DFT results

Compound, Symmetry, experiment, Theory, Remark, Result
rhombohedral WVSrBaO6, "R-3m, No. 166", -, DFT-HSE06, -, atomic volume 12.8 Å3/atom
CuSc2TaN4, Cm, -, DFT-r2SCAN, -, magnetization M 0.00 μB/atom
tetragonal Nb2La3Ge2, "P4/mmm, No. 123", -, DFT-r2SCAN, -, E_f -0.52 eV atom⁻¹
Fe3Ge, P63/mmc, "Fe3Ge (hexagonal D0_19 (ε), P63/mmc): saturation moment per atom = 1.65 μB (0 K)", DFT-r2SCAN, -, magnetization M 1.93 μB/atom
TiV2O4, P-3m1, -, the RPA on the spins' coupling (on r²SCAN+U's orbitals), -, RPA energy difference ΔE = E(AFM) − E(FM) -241 meV per magnetic atom
monoclinic BaGeO6S, "P21/c, No. 14", -, DFT-r2SCAN, -, magnetization M 0.00 μB/atom
rhombohedral MoZn2YO6, "R-3m, No. 166", -, DFT-r2SCAN, the magnetic order is undecided, largest atomic magnetic moment 0.66 Bohr magnetons; saturation magnetisation μ_0M_s 0.10 T; magnitude of the spin polarization at the Fermi level 100 %; energy by which FM order is favored over the best competing order 0.0 meV per magnetic atom
cubic PdCoFe2 (331), "Fm-3m, No. 225", -, DFT-r2SCAN, -, surface energy per unit area 2.00 J m-2
triclinic VSiF7, "P-1, No. 2", -, r²SCAN+U+rVV10, -, crystal density 2.79 g/cc; energy relative to the most stable decomposition products 86 meV/atom
ZrOSe, R-3m, -, "PET-MAD, harmonic, on a structure that the potential relaxed and DFT didn't", -, "lowest Γ-point optical phonon frequency from a machine-learned potential (negative if imaginary) 87 cm-1; maximum phonon frequency at Γ from a machine-learned interatomic potential (no NAC) 496 cm-1; lowest phonon frequency at cell-doubling wavevectors from a machine-learning potential (negative if imaginary) 14 cm-1; largest imaginary phonon frequency from a machine-learning potential (given as negative, 0 if none) 0 cm-1; MLIP maximum phonon frequency 541 cm-1; mean phonon frequency ⟨ω⟩ (MLIP) 250 cm-1"
orthorhombic Mn2PbCaO6, "Pmc21, No. 26", -, r²SCAN+U, -, bulk elastic modulus 162 GPa
tetragonal Sn3Mn2Si4, "I4/mmm, No. 139", -, DFT-r2SCAN, -, shear modulus 45 GPa; elastic modulus (E) 113 GPa
Sr3WCr2MnCu2, P-3m1, -, DFT-r2SCAN, -, atomic volume 26.5 Å3/atom
tetragonal VCrLi2O4, "P4122, No. 91", -, r²SCAN+U, -, bulk elastic modulus 138 GPa
monoclinic MnBa2F7, "C2/c, No. 15", -, r²SCAN+U, -, magnetization M 0.00 μB/atom
monoclinic ordered Sn0.7Ge0.3, "C2/m, No. 12", -, DFT-r2SCAN, -, crystal density 5.55 g/cc; energy relative to the most stable decomposition products 34 meV/atom; cohesive energy (E_coh) 3.41 eV atom⁻¹; electronic density of states at the Fermi level N(EF) 0.02 per eV per atom